Simulation summary

At the rev-vdW-DF2 level, a Cl(Te) center (next to 2 Pb and 4 Sn) in PbSn3Te4 (Cmmm) (site fraction 1/16) shows a substitution energy E_sub of -0.51 eV.
According to DFT-PBEsol, IrZn2Ge (P63/mmc) has an electronic DOS in a window of about ±0.2 eV centered on the Fermi energy of 0.199 states/eV per atom.